{"formula": "4H-polytype SiC, (0001) surface with bilayer steps, remaining dangling bonds terminated by H", "case": "reaction C2H2(g) → C2H2* (addition to dangling bonds; one C atom bonds to each site) at two neighbouring atoms of a step's edge (bare C and bare C), 2.62 nm² cell", "xc": "r²SCAN+rVV10", "zero-point vibrational energy (ZPVE) correction to the barrier height, measured from the adsorbed state [eV]": -0.01, "ZPE correction to the transition state energy, referenced to the separated reactants [eV]": 0.01, "zero-point correction to E_ads before reaction [eV]": 0.02, "change in zero-point energy from the separated reactants to the product [eV]": 0.21}
{"formula": "NF3 adsorbed on amorphous InGaZnO4 with 6.9 OH per nm²", "case": "coverage 0.86 per nm², intact", "xc": "r²SCAN+rVV10", "remark": "one small patch, and a learned potential made the glass; the surface is metastable, as it has a lower form; at best metastable, as a reacted form is lower in r2SCAN+rVV10", "adsorption-induced deformation energy of the surface [eV]": 0.00, "distortion energy of the adsorbate, E_dist,ads [eV]": 0.01, "ΔE_int of the deformed adsorbate and slab [eV]": -0.39, "nonlocal vdW term of the adsorption energy [eV]": -0.21, "change in zero-point energy upon adsorption [eV]": 0.02, "highest harmonic vibrational frequency of the adsorbate [cm-1]": 1051}
{"formula": "amorphous Al2O3 with 7.2 OH per nm²", "case": "full inhibitor layer of 1,3-diisopropylimidazol-2-ylidene (bound by IiPr → IiPr*), 1.11 nm² cell, 0.9 molecules per nm²", "xc": "transition-state theory on HSE06-D3(BJ)//r²SCAN+rVV10", "remark": "r2SCAN+rVV10 missed its lab check on layers' densities and losses; one more molecule would fit; one patch of a glass that a learned potential made; the slab has a lower form", "150 °C rate constant for desorption as the intact molecule, as log10(k/s⁻¹)": -3.7, "250 °C rate constant for desorption as the intact molecule, as log10(k/s⁻¹)": 0.7, "350 °C rate constant for desorption as the intact molecule, as log10(k/s⁻¹)": 3.6, "450 °C rate constant for desorption as the intact molecule, as log10(k/s⁻¹)": 5.7}
{"formula": "α-quartz SiO₂", "case": "As_Si-B_Si associate, in its lowest form at each charge", "xc": "hybrid DFT (HSE06)", "remark": "the supercell may bias an open shell's anisotropy; it may have changed its form; not checked against measurements", "Fermi level above EV at which the stable charge state changes between +1 and 0, with -2% biaxial strain in the (001) plane [eV]": 0.733}
{"formula": "Σ3 asymmetric tilt grain boundary joining (552) and (112) planes about a [11̄0] tilt axis in CsCl-type RuAl", "xc": "DFT (PBEsol)", "remark": "not checked against measurements", "interfacial work of separation [J/m²]": 4.16}
{"formula": "wurtzite AlN", "case": "Nᵢ, charge +1, spin 1, about Cs symmetry, nucleus: Al with 4 N at 1.84 to 1.90 Å, 1.9 Å from the atom with the most spin", "xc": "hybrid DFT (HSE06)", "remark": "the isotropic part lacks core polarization", "isotropic hyperfine parameter a for ²⁷Al [MHz]": 23.4, "axial part b of the aluminum-27 hyperfine interaction (A∥ = A_iso + 2b) [MHz]": 4.56}
{"formula": "Ir(111), with a quarter layer of O in fcc hollows (2×2)", "case": "C atom (bonded to 3 H and C) of intact adsorbed Pt(MeCp)Me3, coverage 0.98 per nm²", "xc": "PBEsol ΔSCF on r²SCAN+rVV10 geometries", "remark": "not checked against measurements", "core-level C 1s binding-energy shift (relative to C bonded to 3 H and C in gaseous Pt(MeCp)Me3, after adding the adsorbate-free surface's work function) [eV]": -0.02}
{"formula": "diamond cubic Si", "sg": "Fd-3m", "case": "Sn on Si's site next to Zn on Si's site, charge -1, spin 1/2, about C3v symmetry, nucleus: Zn with 3 Si at 2.33 to 2.34 Å and 1 Sn at 2.66 Å, part of the defect, 2.66 Å from the atom with the most spin", "xc": "DD-PBE0 on HSE06 geometries", "⁶⁷Zn electric quadrupole coupling e²qQ/h [MHz]": 41.3, "net unpaired spin inside the atomic Voronoi polyhedron [electrons]": 0.141}
{"formula": "one zirconium atom on an unsupported 1H-phase MoS₂ monolayer with one sulfur vacancy on the upper side", "case": "where it lands from above", "xc": "r²SCAN+rVV10", "remark": "this method missed its lab check", "height above the mid-plane of the sheet [Å]": 2.03}
{"formula": "N-doped tetragonal (P42/nmc) HfO₂ with N on 3.12% of anion sites and charge-compensating O vacancies on 1.56% of O sites", "case": "clamped to the polar phase's (111) plane at 0% biaxial strain, in its own lowest orientation, Hf32O61N2 cell", "xc": "r²SCAN+rVV10", "remark": "the tetragonal cell is distorted, and is tetragonal only on average", "density (ρ) [g/cm³]": 10.491, "effective polar phonon frequency ω_eff [cm-1]": 216}
{"formula": "gaseous BCl3(OH2)", "case": "name: aquatrichloroboron", "xc": "PBE0-D3(BJ)//ωB97X-D3(BJ)", "remark": "not checked against measurements", "vertical IP [eV]": 10.41, "adiabatic IP [eV]": 10.02, "adiabatic EA (anion relaxes to weakly associated fragments) [eV]": 0.97, "VDE (anion optimizes to a loose complex of fragments) [eV]": 5.36}
{"formula": "bare, unpassivated NiSi(010) (space group No. 62, Pnma setting, b shortest)", "case": "surface Si atom (bonded to 4 Ni and Si, and to O of the adsorbate; 0.1 Å below the adsorbate-free surface's top heavy atom) beside reacted Cr(CO)6 (split into C5CrO5 (on Ni and Si) and CO (on Ni)), coverage 0.89 per nm²", "xc": "PBEsol ΔSCF on r²SCAN+rVV10 geometries", "remark": "its lab check passed, but had no case like this; the thin slab distorts; the surface is metastable, as it has a lower form; other products may be lower", "Si 2p3/2 core-electron binding energy (CEBE) from EF on a scale anchored to one measured line [eV]": 100.19, "Si 2p3/2 core-level shift with respect to the substrate line [eV]": 0.42}
{"formula": "zincite (ZnO)", "case": "Sb_Zn, charge +2, spin 1/2, about C3v symmetry, nucleus: Zn with 4 O at 1.93 to 2.09 Å, 3.35 Å from the atom with the most spin, mean of 3 alike", "xc": "r²SCAN on HSE06 geometries", "remark": "this charge is never the stable one; the isotropic part lacks core polarization", "isotropic hyperfine coupling constant of ⁶⁷Zn [MHz]": 0.81, "⁶⁷Zn anisotropic hyperfine constant b (A∥ = a + 2b) [MHz]": 0.34}
{"formula": "amorphous 1:1:2 indium-gallium-zinc oxide", "case": "O atom (bonded to 2 In and 2 Zn; 3.36 Å from the defect) at an O vacancy (charge +2; the missing O was bonded to 1 Ga and 2 Zn; nearest metals Zn at 2.4 Å, Zn at 2.5 Å, Ga at 3.0 Å, Zn at 3.6 Å and Zn at 3.6 Å)", "xc": "HSE06 on r²SCAN geometries", "remark": "such values missed their lab check; a learned potential made the glass", "C_Q (e²qQ/h) of ¹⁷O [MHz]": 2.20}
{"formula": "an isolated pair of neutral Li and Co atoms", "case": "lowest electronic state found, classical scattering by the repulsive part of the potential, by centre-of-mass energy", "xc": "scalar-relativistic ωB97M-V", "remark": "not checked against measurements", "momentum-transfer cross section at 100 eV [Å²]": 1.43, "momentum-transfer cross section at 300 eV [Å²]": 0.725, "momentum-transfer cross section at 1000 eV [Å²]": 0.298, "momentum-transfer cross section at 3000 eV [Å²]": 0.115}
{"formula": "the aqueous equilibrium [Cu(NH2OH)(H2O)3]⁺ + NH2OH ⇌ [Cu(NH2OH)2]⁺ + 3 H2O", "case": "ligand, in any protonation state: hydroxylamine", "xc": "PBE0-D3(BJ)/SMD//B3LYP-D4 with 12 explicit outer waters", "remark": "the same calculation in ωB97M-V/SMD missed its lab check; the method's mean absolute error on like measurements is 2.2 log units", "log stability constant (log₁₀ K) at 25 °C": 3.6}